CoGaSn (F-43m, no. 216) by MS-B86bl -> formation energy -0.13 eV atom⁻¹
CsVSSe2 (P-1) by DFT-PBEsol -> formation energy -0.95 eV atom⁻¹
LaZn2Sb (P4/mmm) by MS-B86bl (remark: doubtful: it includes the strain energy of another functional's geometry) -> formation energy -0.43 eV atom⁻¹
TiNiCuIn (F-43m, no. 216) by DFT (LDA) -> formation energy -0.31 eV atom⁻¹
Zn₂NF (I4₁/amd, no. 141) by DFT-PBEsol -> formation energy -0.78 eV atom⁻¹
ZnAl2Se4 (P-42m) by DFT (LDA) (remark: doubtful: it includes the strain energy of another functional's geometry) -> formation energy -0.79 eV atom⁻¹
VNi₂Zn (P4/mmm, no. 123) by DFT (LDA) (remark: doubtful: it includes the strain energy of another functional's geometry) -> formation energy -0.26 eV atom⁻¹
Sr₂PdH₄ (I4/mmm, no. 139) by PET-MAD-S 1.6 (machine-learned potential) -> formation energy -0.59 eV atom⁻¹
MoGeO₂ (C2/m, no. 12) by DFT (LDA) (remark: doubtful: it includes the strain energy of another functional's geometry) -> formation energy -1.57 eV atom⁻¹
Hf3TeS2H3Br3 (Cm) by optB88-vdW -> formation energy -1.32 eV atom⁻¹
SnGe₂O₆ (P-31m, no. 162) by DFT (r2SCAN) -> formation energy -1.81 eV atom⁻¹
LiRhSSe (R3m, no. 160) by PET-MAD-S 1.6 (machine-learned potential) -> formation energy -0.86 eV atom⁻¹